| Compound | System | Functional | Remark | Result |
|---|---|---|---|---|
| gaseous MoF5 | 10 Pa in 100 Pa of N2 | unimolecular rate theory on ωB97M(2)//PBE0-D3(BJ) | the same calculation in ωB97M-V missed its lab check on main-group rates; faster routes may be missing | log10 of the upper limit to the total single-step unimolecular decomposition rate in s⁻¹ at 100 °C -40.9; log10 of the upper limit to the total single-step unimolecular decomposition rate in s⁻¹ at 200 °C -26.7; log10 of the upper limit to the total single-step unimolecular decomposition rate in s⁻¹ at 300 °C -18.9; log10 of the upper limit to the total single-step unimolecular decomposition rate in s⁻¹ at 400 °C -13.6 |
| electron-attachment-induced fragmentation of vapor-phase SiBrI<sub>3</sub> into SiI<sub>3</sub>⁻ and neutral Br | - | PBE0-D3(BJ)//ωB97X-D3(BJ) | not checked against measurements | E<sub>th</sub> (thermochemical, 0 K) 0.38 eV |